Simulation summary

compound & space group & system & theory & WF [eV] \\
\hline
tetragonal LuAg$_{2}$ & I4/mmm, No. 139 & (112)-oriented surface & r²SCAN & 3.18 \\